Calculated properties

Within HSE06 ΔSCF on r²SCAN+rVV10 geometries, a C atom (in a molecule with no bond to the surface; bonded to 3 H and C; one of 4 alike) of intact adsorbed Si(OEt)4 on am-SiO2 with a surface concentration of 4.1 Si-CH3 moieties per nm² (0.69 nm⁻² coverage) (remark: its lab check passed, but had no case like this; one small patch, and a learned potential made the glass) is found to have a core-level C 1s binding energy (from the vacuum level of the adsorbate-free surface, calibrated to one measured line) of 289.33 eV.